wurtzite Al0.67Sc0.33N in which Ti replaces 4.17% of the cations and C replaces 4.17% of the anions (stress-free, one quasi-random Al30Sc16Ti2C2N46 cell, lowest unconstrained path found for polarization reversal in 48 formula units) was studied in r2SCAN (remark: not checked against measurements), where its switching barrier equals 77.8 meV per formula unit.

Substitutional Te in C (Fd-3m) (in the growth that favours it most, with chemical potentials relative to the elements of 0 eV for Te and 0.12 eV for C) was studied in r2SCAN with HSE06 band edges (remark: not converged with the cell's size; not checked against measurements), where its formation energy with Fermi level at valence band top (charge +1) equals 16.59 eV, its formation energy with Fermi level at valence band top (charge -1) equals 24.49 eV and its formation energy with Fermi level at valence band top (charge -2) equals 30.27 eV.

Ru on Mo's site in amorphous Mo2C (mean over sites) was studied in r2SCAN (remark: not checked against measurements; a learned potential made the glass; some hops differ from the host atom's; sites were chosen for an easy hop of the host's atom), where its binding energy to a neighbouring Mo vacancy (positive if they attract) equals 0.15 eV and its activation energy of the vacancy hop relative to Mo's own (barrier difference less binding) equals -0.15 eV.

Within HISS, an interstitially incorporated O2 molecule in amorphous indium-zinc oxide (In:Zn molar ratio of 1:2) (at a site beside a void where it rests at charge -1 as a superoxide ion, with O bonded to Zn at 2.08 Å, Zn at 2.15 Å, Zn at 2.49 Å, and O bonded to In at 2.22 Å, In at 2.47 Å) (remark: a learned potential made the glass; not checked against measurements, and a related check on crystals missed; one site in one model; includes a lasting rearrangement of the glass) is found to have a transition level below conduction band (-1/-2) of 0.82 eV.

Within HSE06, an O vacancy near the interface of amorphous Al2O3 on amorphous InGaZnO4 (0.4 Å into the amorphous Al2O3 from interface 2, at a site bonded to 2 Al + 2 In) (remark: one site in one model; a metastable level; this method missed its lab check; includes rebonding) is found to have a vertical level above valence band of amorphous InGaZnO4 (charge 0 to +1) of 1.19 eV, a relaxation energy after the vertical transition (charge 0 to +1) of 1.30 eV and a mass-weighted displacement ΔQ between the charge states (+1/0) of 16.3 amu^½ Å.

Sn(NMe2)4 adsorbed on bare α-quartz SiO2(0001), closed by siloxane bridges (coverage 0.70 per nm², intact) was studied in r2SCAN+rVV10, where its deformation energy of the surface equals 0.03 eV, its deformation energy of the adsorbate equals 0.16 eV, its interaction energy of the deformed adsorbate and surface equals -0.88 eV and its nonlocal dispersion term of the adsorption energy equals -0.57 eV.

Within r2SCAN on r2SCAN+rVV10 geometries, one N2 molecule in amorphous HfO2 (at one cell's bottleneck, centred 1.35 Å from the nearest atom of the undisturbed glass, closest contact N to O 2.12 Å) (remark: not checked against measurements; a learned potential made the glass; bonds of the glass change; for the intact gas, which may also react with the glass; the gas reacts beyond the saddle; a lower path may be missing) is found to have a barrier to permeation (highest point of the easiest path through the glass, relative to the free gas) of 6.59 eV and a barrier to diffusion (highest point of the easiest path through the glass, relative to the lowest site) of 4.55 eV.

The reaction [C2H2O2]H* + RuO4 → [C2H2O2]ORuO2(OH)* at a full inhibitor layer of acetic acid (bound by AcOH + NH2* → C2H3O2* + NH3; 4.3 per nm²) on a-Si3N4 with an areal density of 4.3 per nm² for NH2 and 4.3 per nm² for NH (1.16 nm² cell) was studied in optB88-vdW//r2SCAN+rVV10 (remark: not checked against measurements; from a constrained structure, not a true saddle; its edge-sharing tetrahedra may be unusually reactive; one patch of a glass that a learned potential made; the slab has a lower form), where its transition-state energy (relative to the separated reactants) equals 0.32 eV and its activation barrier (from the adsorbed state) equals 1.04 eV.